Computed values

formula, case, theory, remark, result
CuCl₂ (001), "ligand transfer Cl* + Al(CH3)3 → CH3* + AlCl(CH3)2, which hands CH3 to a top Cu atom (originally bonded to 4 Cl), 1.67 nm² supercell", r2SCAN+rVV10, a lower magnetic state may exist; its electronic state is in doubt, ZPVE correction to the activation barrier from the adsorbed state -0.01 eV; ZPE correction to ETS (referenced to separated reactants) 0.00 eV; zero-point correction to the adsorption energy before reaction 0.01 eV; ZPE(separated products) − ZPE(separated reactants) 0.05 eV
"OH-terminated α-cristobalite SiO₂(101), 4.9 single SiOH/nm²", "reaction O-Hf(C5H5)(NMe2)2* + H2 → O-HfH(C5H5)(NMe2)* + HNMe2 (co-reactant's ligand exchange; following O-H* + HfCp(NMe2)3 → O-Hf(C5H5)(NMe2)2* + HNMe2; the grafted Hf is bonded to one O of the surface), 1.63 nm² supercell", r2SCAN+rVV10, -, "difference in zero-point energy between the transition state and the adsorbed state 0.05 eV; zero-point vibrational energy (ZPVE) correction to the TS energy, relative to the separated reactants 0.12 eV; zero-point energy correction to the adsorption energy before reaction 0.07 eV"
"Si₀.₅Ge₀.₅(100)-(2×1) surface, each dimer atom capped by one H", "etch step H2O2(g) → H2O (near the surface, with no covalent bond to it) + O (on its neighbour Si and a further Si), with the surface's Si-Si parted (the first reaction of H2O2 near the Ge-Si back bond of (*Si)2(*SiH)GeH), at a site where one Si atom starts bonded to Si at 2.35, Ge at 2.38, Ge at 2.40, Ge at 2.41 Å, 1.22 nm² cell", r2SCAN+rVV10, one random arrangement of the alloy, ZPVE correction to the activation barrier from the adsorbed state -0.06 eV; ZPE correction to ETS (referenced to separated reactants) -0.03 eV; zero-point correction to the adsorption energy before reaction 0.03 eV; ZPE correction to the reaction energy (separated reactants → product) 0.05 eV
"clean GaN(0001) with N adatoms, strained by +3.0% in its plane", "reaction 2 N (adatoms) → N2(g) (desorption of a group V dimer) at two adatoms in neighbouring hollows (bare N and bare N), not counting the cost of moving one adatom there from the 2×2 pattern, 1.11 nm² cell", r2SCAN+rVV10, the surface rearranged as it relaxed, "zero-point energy correction to the activation energy -0.08 eV; change in the reaction energy on including ZPE, with the products fully separated -0.10 eV"
pristine amorphous InGaZnO₄, "reaction NH3 → NH2* + H* (dissociative adsorption), cell area 1.16 nm²", r2SCAN+rVV10, one patch of a glass that a learned potential made, ZPE(TS) − ZPE(adsorbed reactants) -0.06 eV; ZPE contribution to the barrier height measured from the separated reactants 0.05 eV; zero-point energy correction to the adsorption energy before reaction 0.12 eV; zero-point correction to the reaction energy (from the separated reactants to the product) 0.09 eV
a-Si₃N₄ slab carrying 4.3 F and 4.3 NH per nm² of surface, "etch step (*N)SiF3 + HCl(g) → *NH + SiClF3(g) (HCl breaking the last Si-N back bond; once the site has reacted with 2 HF), at the Si atom initially coordinated to three F at 1.57, 1.57 and 1.58 Å and one N at 1.68 Å, breaking the 1.68 Å bond, 1.16 nm² supercell", r2SCAN+rVV10, "one patch of a glass that a learned potential made; one site of one small amorphous model; the reference surface relaxed to a lower form; the surface is metastable, as it has a lower form", change in zero-point energy from the adsorbed reactant to the transition state 0.08 eV; zero-point vibrational energy (ZPVE) contribution to the transition state energy relative to isolated reactants 0.13 eV; ZPE correction to the reactant adsorption energy 0.04 eV
otherwise H-covered Si(001)-2×1, "reaction Ge2H6(g) → Ge2H5* + H* (dissociative adsorption) at neighbouring atoms of two dimers in one row (bare Si and bare Si), 2.36 nm² cell", r2SCAN+rVV10, the saddle may be that of another motion, "difference in zero-point energy between the transition state and the adsorbed state -0.03 eV; zero-point vibrational energy (ZPVE) correction to the TS energy, relative to the separated reactants -0.02 eV"
"HfO₂(1̄11) (monoclinic phase, bare surface)", "etch step CH2F2(g) → CH2F (on 1 Hf and 1 O) + F (on 1 Hf) (CH2F2 breaking its C-F bond), 1.31 nm² supercell", r2SCAN+rVV10, -, ZPVE correction to the activation barrier from the adsorbed state -0.06 eV; ZPE correction to ETS (referenced to separated reactants) 0.00 eV; zero-point correction to the adsorption energy before reaction 0.05 eV; ZPE correction to the reaction energy (separated reactants → product) 0.02 eV